Simulation summary

| formula | space group | system | functional | remark | result |
|---|---|---|---|---|---|
| GaSb (F-43m) with Si on 1.56% of the Ga sites (2.7×10²⁰ cm⁻³) | - | periodic array of neutral dopants, at the undoped r2SCAN+rVV10 lattice, no spin-orbit coupling | LAK on r2SCAN geometries | not checked against measurements | free-electron-to-donor ratio n/N_D 1 |
| N absorbed interstitially just under the Si-terminated IrSi(011) surface | - | axis convention b < a < c, 5.1 N atoms per nm² (4 per cell), most weakly bound atom in the most stable subsurface site at 2.15–4.3 Å, other atoms of the layer left on the surface | rev-vdW-DF2 | the layer reconstructs the surface, and other reconstructions may be lower; a whole plane shifted sideways, so it may depend on the slab's size | N vibrational frequency (lowest of three modes, frozen lattice) 488 cm⁻¹; middle of the three vibrational frequencies of N (host atoms fixed) 601 cm⁻¹; N vibrational frequency (highest of three modes, frozen lattice) 722 cm⁻¹ |
| gaseous Rh(allyl)(CO)2 | - | name: (allyl)dicarbonylrhodium | binary-encounter-Bethe (BEB) theory on G0W0 levels//ωB97X-D3(BJ) | not checked against measurements | 50 eV total electron ionisation (EI) cross-section 19.4 Å²; 70 eV total electron ionisation (EI) cross-section 20.8 Å²; 100 eV total electron ionisation (EI) cross-section 20.5 Å²; 200 eV total electron ionisation (EI) cross-section 16.8 Å²; 500 eV total electron ionisation (EI) cross-section 10.1 Å²; 1000 eV total electron ionisation (EI) cross-section 6.22 Å² |
| amorphous oxide of In and Ga in the atomic ratio 2:1 | - | In atom (bonded to 6 O; 2.77 Å from the defect) at an O vacancy (charge +2; the missing O was bonded to 2 In and 1 Ga; nearest metals Ga at 2.6 Å, In at 2.6 Å, In at 2.8 Å, In at 3.2 Å and In at 3.4 Å) | r²SCAN | such values missed their lab check, which had only other elements; a learned potential made the glass; includes a lasting rearrangement of the glass | ¹¹⁵In NMR quadrupolar coupling parameter C_Q 302 MHz; electric field gradient asymmetry parameter 0.89 |
| P diffusion along the Σ3 (111)[1-10] symmetric tilt grain boundary in fcc Ir | - | - | RPBE | the same calculation in r2SCAN missed its lab check | Q = E_f + E_m along [1-10] (E_f = 0 if no defect must form) 1.81 eV; Q = E_f + E_m along [11-2] (E_f = 0 if no defect must form) 1.81 eV; minimum activation energy over directions, referenced to bulk diffusion -0.25 eV; effective boundary activation energy with segregation, Q_gb + E_seg, minus the bulk activation energy (lowest-Q direction) -0.43 eV |
| NbSi2 | P6_222, hexagonal | Si diffusion via vacancies, self-diffusion, chemical potentials bounded by the elemental phases or spontaneous vacancy formation, competing compounds not considered | r²SCAN | this method missed its lab check; diffusion in real samples may be far faster | Q with thermal equilibrium vacancies (Nb-rich limit) 2.28 eV; Q with thermal equilibrium vacancies (Si-rich limit) 3.09 eV |
| SnF4 (001) | - | reaction Sn* + 4 F* + CF3COOH(g) → Sn vacancy + SnF3(CF3COO)(g) + HF(g) at a top Sn atom (originally bonded to 6 F), 1.65 nm² supercell | ωB97M-V//r2SCAN+rVV10 | r2SCAN+rVV10 missed its lab check on which materials etch | overall reaction energy, normalised to the number of atoms removed 4.28 eV |
| amorphous In-Ga oxide (In:Ga = 1:5) | - | O atom (bonded to 3 Ga; to 1 In and 2 Ga without the defect; 3.33 Å from the defect) at an O vacancy (charge +2; the missing O was bonded to 1 In and 2 Ga; nearest metals Ga at 2.1 Å, Ga at 2.3 Å, In at 2.4 Å, Ga at 3.1 Å and Ga at 3.2 Å) | r²SCAN | such values missed their lab check; a learned potential made the glass; includes a lasting rearrangement of the glass | NQCC C_Q for ¹⁷O 4.09 MHz; electric field gradient asymmetry parameter 0.57 |
| clean anatase-TiO2(101) slab | - | C atom (bonded to 3 H and C) of intact adsorbed acetic acid, adsorbed at a surface density of 0.86 × 10¹⁴ per cm² | r2SCAN ΔSCF on r2SCAN+rVV10 geometries | not checked against measurements | chemical shift ΔE_b of the carbon 1s binding energy relative to carbon bonded to 3 hydrogen atoms and to carbon in AcOH vapour -0.42 eV; initial-state C 1s binding energy shift with respect to C bound to 3 H and another C in gaseous AcOH 0.76 eV; relaxation contribution to the C 1s chemical shift, referenced to carbon bonded to 3 H and one C in the free AcOH molecule -1.18 eV |
| hydroxylated m-ZrO2(001) [7.5 bridging OH nm⁻², 7.5 OH nm⁻² → Cl] | - | 1.07 nm² supercell | rev-vdW-DF2//r2SCAN+rVV10 | - | vacuum level shift relative to the unmodified surface, referenced to the electrostatic potential deep in the slab 0.96 eV |
| amorphous oxide of In and Zn in the atomic ratio 5:1 | - | O atom (bonded to 4 In; 3.71 Å from the defect) at an O vacancy holding two H (charge +2; as one H on metal and a hydroxyl; the missing O was bonded to 2 In and 1 Zn; nearest metals Zn at 1.8 Å, In at 2.2 Å, In at 2.5 Å, In at 3.4 Å and In at 3.4 Å) | HSE06 on r2SCAN geometries | such values missed their lab check; a learned potential made the glass | NQCC C_Q for ¹⁷O 2.77 MHz |
| Ge(100)-(2×1), with one OH and one H on each dimer, and every OH on the same side of the row | - | surface O atom (bonded to H, and to Hf of the adsorbate; donating an H bond to Cl; level with the adsorbate-free surface's top heavy atom) beside reacted HfCl4 (split into Cl3HHfO (with OH from the slab, on O) and Cl (on Ge)), coverage 0.78 per nm² | PBEsol ΔSCF on r2SCAN+rVV10 geometries | its lab check passed, but had no case like this; other products may be lower | O 1s BE (vs. E_vac of the adsorbate-free surface, one-point calibration to experiment) 536.01 eV |
| amorphous SiO2 with 4.1 OH per nm² | - | etch step (*O)3Si(OH) + HF(g) + NH3(g) → (*O)2SiF(OH) + *OH + NH3(g) (HF breaking the Si-O back bond, with NH3 as the proton's relay), at a site where one Si atom starts bonded to O at 1.60, O at 1.63, O at 1.64, O at 1.64 Å, 1.45 nm² cell | r2SCAN+rVV10 | a proton is already shared or passed in the adsorbed state; one patch of a glass that a learned potential made; one site of one small amorphous model; the surface is metastable, as it has a lower form | ΔZPE for co-adsorbing both reactant molecules prior to reaction 0.17 eV |
| reconstructed bare m-HfO2 (001) doped with S on O sites (11.4 nm⁻²) | - | recoil ejection of S from the surface, individual trajectory of sulfur recoiling perpendicularly outward from 1.84 Å below the slab's highest atom, initial kinetic energy 10.09 eV, 6 S–Hf bonds to the surface, 0 K, 1.06 nm² cell | r2SCAN molecular dynamics | - | rise in potential energy 72.79 fs into the simulation 7.65 eV; rise in potential energy 96.79 fs into the simulation 7.79 eV; rise in potential energy 129.79 fs into the simulation 7.81 eV; rise in potential energy 171.79 fs into the simulation 8.01 eV |
| α-AlF3 | R-3c, rhombohedral | S at the F position (SF) | HSE | the host's gap may be too narrow; not checked against measurements | (+1/+3) charge transition level above the VBM 2.95 eV; (+1/+3) charge transition level below the CBM 7.60 eV |
| clean Ru(0001) surface | - | C atom (in C3H9Si; bonded to 3 H and Si, and to Ru of the surface; one of 2 alike) of the adsorbed product of the step SiMe3(NMe2) → SiMe3* + NMe2*, adsorbed at a surface density of 0.99 × 10¹⁴ per cm² | r2SCAN on r2SCAN+rVV10 geometries | the product may have lower forms | net Bader charge of the carbon atom in the ground state -0.79 e; atoms-in-molecules (AIM) charge on C with the core vacancy present and its charge counted -1.39 e; Bader electron gain ΔN of the adsorbate in response to core ionization (overestimates the transferred charge) 0.64 |